Calculated properties

r2SCAN+U gives CoAcKO$_4$ [P2$_1$/m, #11] a hull distance of 103 meV atom⁻¹, a D$_{calc}$ of 4.50 g/cc and a SOC-corrected formation energy of -2.099 eV/atom.
r2SCAN shifted to the HSE06 gap gives delta-gadolinium pyrosilicate [Pnma, #62] a long-wavelength index of refraction of 1.73, a clamped-ion dielectric permittivity ε(∞) of 2.98, a n at 589 nm of 1.74, a Δn(λ → ∞) of 0.012, a birefringence Δn at 589 nm of 0.012 and a ν$_d$ of 70.
r²SCAN gives Co$_4$TaMg [F$\bar{4}$3m, #216] an average QTAIM charge of Mg of 1.59 e, an average QTAIM charge of Ta of 0.90 e and an average QTAIM charge of Co of -0.62 e.
r²SCAN predicts that Zn$_2$Pd$_3$La$_2$ [Cmcm, #63] has an imaginary part of the dielectric constant due to interband transitions at 3 eV of 13 and an imaginary part of the dielectric constant due to interband transitions at 5 eV of 6.2.
r2SCAN+rVV10 predicts that monoclinic Pb<sub>2</sub>InNpCl<sub>8</sub> [P2/m] has a hole effective density of states (Nv) at 300 K of 7.5e+20 cm^-3, a separation of the two highest valence bands in the VBM spin channel of 0.07 eV and an energy spacing ΔE between the α- and β-spin valence-band tops of 0.75 eV.
r²SCAN predicts that LaPt2GaSi [P4/nmm] has a number of 4s electrons per gallium atom in filled states of 1.2, a band center ε_4s − E$_F$ of occupied Ga states of -6.87 eV, a number of 4p electrons per gallium atom in filled states of 2.2, a band center ε_4p − E$_F$ of occupied Ga states of -3.24 eV, a number of 3p electrons per silicon atom in filled states of 2.7 and a band center ε_3p − E$_F$ of occupied Si states of -3.87 eV.
r²SCAN gives BiCa$_4$PO [I4mm, #107] an energy offset between the first and second valence bands of 0.00 eV.
r2SCAN+rVV10 gives C$_{20}$H$_{19}$ClN$_2$O [P1, #1] an electron effective mass of 9.90 m₀.
r²SCAN predicts that SrYBO4 [P21/m] has a volume of 12.0 A^3/atom.
r²SCAN gives Rh$_4$MgB$_4$ [P4$_2$/nmc, #137] an ε$_1$ at 633 nm of 6.8 and an ε$_2$ at 633 nm of 22.
r²SCAN gives VPt6Au [P4/mmm] a V 3d projected DOS at the Fermi level (states/eV per V atom) of 1.55, a Pt 5d projected DOS at the Fermi level (states/eV per Pt atom) of 1.00 and an Au 5d projected DOS at the Fermi level (states/eV per Au atom) of 0.32.
r²SCAN gives CuRh$_2$MgY$_4$ [P4/mmm, #123] an imaginary part of the dielectric constant due to interband transitions at 3 eV of 9.4 and an imaginary part of the dielectric constant due to interband transitions at 5 eV of 9.0.
r2SCAN shifted to the HSE06 gap predicts that filled skutterudite Fe$_4$NpP$_{12}$ has a 589 nm absorption coefficient due to k-conserving transitions of 10 per μm and an ideal solar cell efficiency for a 0.5 μm thick absorber with direct absorption only of 17.5 %.
r²SCAN predicts that Cs2CuF6 [I4/mmm] (remark: elastically unstable) has a second-order elastic constant C$_{11}$ of 29.1 GPa, a second-order elastic constant C$_{12}$ of 13.2 GPa, a second-order elastic constant C$_{13}$ of 14.4 GPa, a second-order elastic constant C$_{33}$ of 29.1 GPa, a second-order elastic constant C$_{44}$ of 7.4 GPa and a second-order elastic constant C$_{66}$ of -11.8 GPa.
r²SCAN gives Pt$_4$YSr [F$\bar{4}$3m, #216] (remark: metallic, and in good metals electrons carry most of the heat) a B/G ratio of 2.62, a compressional wave velocity of 4.11 km s⁻¹, a transverse acoustic velocity of 2.07 km s⁻¹, a mean sound speed of 2.32 km s⁻¹, a θ$_D$ of 258 K and a minimum lattice contribution to the thermal conductivity of 0.64 W/(m·K).
r²SCAN predicts that Ba$_3$Si$_2$N$_4$ [Imma, #74] has a hyperbolic window width of 0.16 eV and a ⟨ε$_2$^inter⟩ (800–2500 nm) of 6.6.